Simulation summary

formula	symmetry	system	functional	remark	result
the reaction acac* + O* → CH3C(O)CHC(CH2)O* + OH* on Ir(100)	-	acac: acetylacetonate	optB88-vdW//rev-vdW-DF2	not checked against measurements	reaction energy for separately adsorbed reactants and products -0.51 eV
gas-phase ligand-exchange reaction WH(O)Cl3 + SiH4 → WH2(O)Cl2 + SiH3Cl	-	-	transition-state theory with Eckart tunneling on ωB97M-V//ωB97X-D3(BJ) (ωB97X-V for some structures)	not checked against measurements; part of the path wasn't followed, so the barrier may be higher	log10 of the ratio of reaction rate to collision rate at 100 °C in the high-pressure limit -14.3; log10 of the ratio of reaction rate to collision rate at 200 °C in the high-pressure limit -12.2; log10 of the ratio of reaction rate to collision rate at 300 °C in the high-pressure limit -10.9; log10 of the ratio of reaction rate to collision rate at 400 °C in the high-pressure limit -9.9
O interstitial in amorphous In-Ga-Zn-O (In:Ga:Zn = 1:3:6)	-	at a site where it relaxes in charge state 0 to a peroxide ion, with O–Zn bonds of 1.92, 1.95 and 2.24 Å on one O and 1.98 and 2.10 Å on the other	HSE06	a learned potential made the glass; not checked against measurements, and a related check on crystals missed; a single hole may be bound too weakly; one site in one model; includes a lasting rearrangement of the glass	transition level ε(0/-) measured down from the CBM 1.51 eV; transition level ε(-/2-) measured down from the CBM 1.36 eV; transition level ε(0/-) measured from the VBM 1.36 eV; transition level ε(-/2-) measured from the VBM 1.51 eV
TiSi (titanium monosilicide)	Pnma	decohesion between adjacent (010) planes, FeB-type structure, b < c < a setting, cleaved across a 1.82 Å interplanar gap, both faces terminated by Ti and Si	r2SCAN	-	rigid decohesion energy at an opening of 1.4 Å 3.410 J/m^2; rigid decohesion energy at an opening of 1.9 Å 3.904 J/m^2; rigid decohesion energy at an opening of 2.6 Å 4.225 J/m^2; rigid decohesion energy at an opening of 3.6 Å 4.386 J/m^2; ideal work of separation (rigid, fully separated) 4.448 J/m^2
adsorbate-free Mo(110)	-	C atom (in C8H20N2Si; bonded to H, N and C, and to 3 Mo of the surface) of reacted SiH2(NEt2)2 (split into C8H21N2Si (on Mo) and H (on Mo)), adsorbate coverage of 0.65 per nm²	RPBE ΔSCF on r²SCAN+rVV10 geometries	not checked against measurements; other products may be lower	core-level C 1s binding-energy shift (relative to C bonded to 2 H, N and C in gaseous SiH2(NEt2)2, after adding the adsorbate-free surface's work function) -1.39 eV
amorphous ZrO2	-	reaction Zr-O + HBr → Zr-Br + H-O of one molecule with one Zr-O bond, at one 2.18 Å bond picked as typical, with the attacked Zr bonded to 7 O, and the leaving O to 3 Zr at angles of 102° and 103° to the bond	PBE0-D3(BJ) on r²SCAN+rVV10 geometries	the same calculation in r2SCAN+rVV10 missed its lab check on reaction energies; a learned potential made the glass; other bonds change too; the search is unsure in glasses with a metal; the attacked bond doesn't fully break	energy change on reaction, starting from the free gas and the gas-free glass (negative when favoured) 1.43 eV
zinc-blende Si0.5Ge0.5	-	Nb(Si), chemically ordered alloy, most stable configuration at every charge state	r2SCAN	not checked against measurements	lowest eigenvalue of the elastic dipole tensor in charge state 0 (positive for lattice expansion) 4.9 eV; second-largest principal component of the elastic dipole tensor for charge state 0 (positive if the defect expands the lattice) 4.9 eV; largest principal value of the elastic dipole tensor in charge state 0 (positive for lattice expansion) 7.5 eV
layered hexagonal phase of AlN with hafnium on 6.25% of the cation sites and a compensating cation-vacancy concentration of 2.08% of those sites, constrained to stay flat	-	pinned to the wurtzite polymorph's (0001) surface mesh, biaxial in-plane strain of 0%, cation disorder from a single Al44Hf3N48 SQS	LDA	not checked against measurements	unit-cell dimension a 3.123 Å; lattice constant c 4.431 Å
sapphire (alumina)	-	Fe(i), charge q = 0, 2S = 2, n_def = 1×10²⁰ cm⁻³	PBEsol (partly with r²SCAN force constants) + T-matrix and Boltzmann transport	the same calculation in r2SCAN missed its lab check; leaves out scattering by the defect's spin or reorientation; may not be converged in the phonon mesh	in-plane (⊥ c) lattice thermal conductivity at 300 K 23.9 W/(m·K); c-axis lattice thermal conductivity κL at 300 K 25.2 W/(m·K)
MgO (magnesium oxide)	-	Cr(Mg), charge 0, spin 2, about D4h symmetry, nucleus: O with 5 Mg at 2.05 to 2.11 Å and 1 Cr at 2.17 Å, 2.17 Å from the atom with the most spin, mean of 4 alike	r²SCAN on HSE06 geometries	in a test radical the isotropic part was over 25% off the all-electron value	a_iso(¹⁷O) -11.0 MHz; ¹⁷O anisotropic HFCC A_aniso (A∥ = A_iso + 2A_aniso) -0.59 MHz
atomic Ni incorporated interstitially in a-C:H ([H] = 36 at.%)	-	averaged over the lowest-energy site in each cell	PBEsol on r²SCAN geometries	not checked against measurements; the glass is a bond-switching model; inside a band	transition level ε(+/0) measured from the VBM -0.08 eV; transition level ε(0/-) measured from the VBM 2.28 eV
HfZrO4	Pc	Rh on Hf's site, polar orthorhombic phase, Hf and Zr in alternate (001) planes, charge 0, spin 1/2, about C1 symmetry, nucleus: Rh with 6 O at 1.94 to 2.09 Å, part of the defect and with the most spin	HSE06	transition-metal guests' couplings missed their lab check; the orbital term is left out, and may be large	¹⁰³Rh principal hyperfine coupling of smallest magnitude 13.8 MHz; middle-magnitude eigenvalue of the ¹⁰³Rh hyperfine tensor A 23.8 MHz; rhodium-103 principal hyperfine constant largest in magnitude 89.5 MHz; core-polarisation contribution to A_iso(Rh-103) 14.5 MHz
vapor-phase conversion of TaBr5 to Ta(N(CH3)2)Br4 by protonolysis with HN(CH3)2 (byproduct HBr)	-	-	transition-state theory with Eckart tunneling on ωB97M-V//ωB97X-D3(BJ)	this method missed its lab check on rates; part of the path wasn't followed, so the barrier may be higher	base-10 logarithm of the limiting high-pressure rate constant k∞ in cm³ molecule⁻¹ s⁻¹ at 100 °C -20.0; base-10 logarithm of the limiting high-pressure rate constant k∞ in cm³ molecule⁻¹ s⁻¹ at 200 °C -19.0; base-10 logarithm of the limiting high-pressure rate constant k∞ in cm³ molecule⁻¹ s⁻¹ at 300 °C -18.4; base-10 logarithm of the limiting high-pressure rate constant k∞ in cm³ molecule⁻¹ s⁻¹ at 400 °C -17.9
monoclinic hafnium oxide	-	nearest-neighbor Ba(Hf)–Ta(Hf) pair, charge 0, spin 1/2, about C1 symmetry, nucleus: O with 3 Hf at 2.05 to 2.12 Å, 2.67 Å from the atom with the most spin	HSE06	this charge is never the stable one	a_iso(¹⁷O) -5.95 MHz; ¹⁷O anisotropic HFCC A_aniso (A∥ = A_iso + 2A_aniso) -3.95 MHz; ¹⁷O quadrupole coupling constant -0.70 MHz; η 0.72; integrated spin magnetization in the atom's Voronoi volume 0.022 electrons; integrated s spin density inside the atomic PAW sphere 0.001 electrons
clean cubic TaN(100) in a distorted geometry	-	surface Ta atom (bonded to 5 N, and to O of the adsorbate; 0.2 Å below the adsorbate-free surface's top heavy atom) beside intact adsorbed MoOCl4, adsorbate coverage of 0.65 per nm²	r²SCAN ΔSCF on r²SCAN+rVV10 geometries	its lab check passed, but had no case like this; the thin slab distorts; the surface is metastable, as it has a lower form; partly dissociated, with a bond stretched by over 18%; the slab is probably too thin, so it may be 0.4 eV off; its calibration, in a metal, may not carry over; at best metastable, as a reacted form is lower	Ta 4f7/2 core-level binding energy relative to EF (calibrated against one experimental peak) 24.27 eV
bare Nb(110) substrate	-	ordered monolayer of the carboxylic acid C9H18O2 (R-COOH → RCOO* + ½ H2, R = octyl), coverage 5.21 molecules nm⁻², 2 per surface cell	rev-vdW-DF2	this kind of calculation missed its lab check; such tilts were far too large; a carboxylate has bent over, and binds through its carbon too	mean chain tilt from the substrate normal 7 degrees
amorphous In-Ga-Zn oxide (In:Ga:Zn = 5:1:3)	-	O atom (bonded to 3 In and 1 Ga at 1.86 to 2.39 Å), defect-free, quenched sample 6	LAK on r²SCAN geometries	such values missed their lab check; a learned potential made the glass	nuclear quadrupole coupling constant C_Q of ¹⁷O 4.25 MHz
Ge (germanium)	-	nearest-neighbor B(Ge)–Li(i) pair, C_3v configuration in the 0 charge state, lattice constants fixed at measured values	r2SCAN	may depend on the cell's size and k-points	bond length r(Li–B) in the defect centre 2.311 Å; average B–Ge bond length over 4 bonds to the defect B 2.190 Å; total magnetic moment (spin contribution) 0 μ_B
Ni(acac)2 adsorbed on Ni/Si-terminated NiSi(111) precovered with 7.8 Ni per nm²	-	1.54 nm² cell, acac: acetylacetonate	rev-vdW-DF2	-	minimum adsorbate–surface Ni–Si distance 2.73 Å; d_min(Ni_ads-Ni_surf) 2.75 Å; minimum adsorbate–surface C–Ni distance 2.08 Å; minimum adsorbate–surface O–Ni distance 1.99 Å; d_max(C-C) within the adsorbate 1.50 Å; largest Ni-O bond length inside the adsorbate 1.87 Å
amorphous In-Zn-O with In:Zn = 1:5	-	O atom (bonded to 2 In and 2 Zn at 1.97 to 2.22 Å), melt-quench model no. 3, without defects	r²SCAN with semicore states	such values missed their lab check; a learned potential made the glass	nuclear quadrupole coupling constant C_Q of ¹⁷O 3.18 MHz
AlN (aluminum nitride)	-	nearest-neighbor Ga(Al)–Si(Al) pair, defect charge -1, Cs point symmetry	PBEsol at r²SCAN's lattice	-	minimum Si-N bond distance at the defect in the 72-site cell with one k-point 1.700 Å
clean Si(001)-2x1	-	reaction SiH2Br2(g) → SiH2Br* + Br* (dissociative adsorption; the two halves go to the two atoms of one dimer) at whichever two nearby dimer atoms give the lowest path (bare Si and bare Si), in-plane supercell area 2.36 nm²	RPBE//r²SCAN+rVV10	r2SCAN+rVV10 missed its lab check on barriers	Ea (relative to the adsorbed state) -0.13 eV; overall energy barrier (largest rise from any state to a later one) 0.19 eV
YF3 (010)	-	ligand transfer F* + BCl3 → Cl* + BFCl2, which hands Cl to a top Y atom (originally bonded to 8 F), 1.66 nm² slab cell	HSE06-D3(BJ)//r²SCAN+rVV10	r2SCAN+rVV10 missed its lab check on barriers; a lower path may exist; a more strongly bound state lies off this path; the saddle may be that of another motion	effective activation energy Ea,eff (largest uphill climb from any state to a later one, desorption included) 0.44 eV
GaAlSb2	P-4m2	interstitial Ni, an ordered alloy	G0W0@r²SCAN + r²SCAN+rVV10 relaxation energies	a lower state may be missing; spin-orbit coupling matters here, and is left out; less sure for a partly filled d or f shell; not converged with the cell's size; not checked against measurements	transition level ε(+/0) measured from the VBM 0.12 eV
NbN (niobium nitride)	P-6m2	Ir diffusion by exchange with a vacancy, Nb-substitutional, in a pair with V_Nb, rich limits at Δμi = 0 or zero vacancy formation energy, whichever is reached first, without other compounds	PBEsol on r²SCAN geometries	the same calculation in r2SCAN missed its lab check; diffusion in real samples may be far faster	Nb-rich activation energy for diffusion via equilibrium vacancies 5.79 eV; N-rich activation energy for diffusion via equilibrium vacancies 3.13 eV
SiGe (F-43m) with Zn on 6.25% of the Si sites (1.5×10²¹ cm⁻³)	-	ordered alloy, periodic array of neutral dopants, at the undoped r2SCAN lattice, no spin-orbit coupling	LAK on r²SCAN geometries	not checked against measurements	rigid-band Fermi energy measured downward from the valence band edge of the dopant-free host at matched hole density 0.660 eV; electronic density of states at EF from the undoped band structure, held rigid with the same number of valence band holes 7.8e+21 per eV per cm³
4H-SiC	P63mc	Mg on Si's site next to interstitial F, 4H polytype, charge +1, spin 1, on the quasi-cubic site of Si, about Cs symmetry, nucleus: C with 4 Si at 1.88 to 1.90 Å, 2.82 Å from the atom with the most spin, mean of 2 alike	HSE06	-	smallest-magnitude principal value of the ¹³C hyperfine tensor 3.21 MHz; ¹³C hyperfine principal value A2 (intermediate in magnitude) 3.29 MHz; largest-magnitude principal component of the carbon-13 HFC tensor 13.5 MHz; part of the ¹³C hyperfine constant a_iso due to core-electron spin polarization -3.64 MHz
amorphous Ga-Zn-O with Ga:Zn = 5:1	-	O atom (bonded to 3 Ga; 3.79 Å from the defect) at interstitial H (charge +1; as a hydroxyl; nearest metals Ga at 2.4 Å, Ga at 2.4 Å, Ga at 2.4 Å, Ga at 2.5 Å and Ga at 2.9 Å)	r2SCAN	not checked against measurements; a learned potential made the glass; without the cell's charged background, about 0.2 eV higher per unit of positive charge; with the core hole its sign may differ	O 1s binding energy shift without final-state effects, relative to the O average in the defect-free film 0.42 eV; initial-state O 1s core-level binding energy shift relative to the same atom in the defect-free structure 0.15 eV
amorphous SiO2 with 4.1 F per nm²	-	etch step (*O)SiF3 + Cl(g) → *O• + SiClF3(g) (Cl• breaking the last Si-O back bond, from the Si side; once the site has reacted with 2 HF), at a site where one Si atom starts bonded to F at 1.56, F at 1.57, F at 1.57, O at 1.60 Å, 1.45 nm² cell	r²SCAN+rVV10	one patch of a glass that a learned potential made; one site of one small amorphous model; the surface is metastable, as it has a lower form	zero-point energy correction to the activation barrier, relative to the adsorbed state -0.05 eV
Hf0.5Zr0.5O2 (T phase, P42/nmc symmetry)	-	lattice-matched to the polar phase's (011) plane under -2% biaxial strain, own minimum-energy orientation, cation disorder from a single Hf16Zr16O64 SQS	LDA	the same calculation in r2SCAN+rVV10 missed its lab check	relative energy with respect to the ferroelectric Pca2_1 film 21.9 meV per formula unit
amorphous In-Ga-Zn-O (In:Ga:Zn = 10:1:1)	-	In atom (bonded to 5 O; to 6 O without the defect; 2.83 Å from the defect) at an O vacancy holding one H (charge +1; as H on metal; the missing O was bonded to 3 In and 1 Ga; nearest metals Ga at 1.9 Å, In at 2.3 Å, In at 2.5 Å, In at 2.8 Å and In at 3.5 Å)	HSE06 on r²SCAN geometries	such values missed their lab check, which had only other elements; a learned potential made the glass	¹¹⁵In quadrupolar coupling constant C_Q 274 MHz
W on Ga's site near the interface of amorphous Al2O3 on amorphous InGaZnO4	-	0.6 Å into the amorphous InGaZnO4 from interface 2, at a site bonded to 5 O, Fermi level at the VBM of amorphous InGaZnO4, against bcc W and α-Ga	r2SCAN	one site in one model; not checked against measurements	formation energy of the +1 charge state -1.00 eV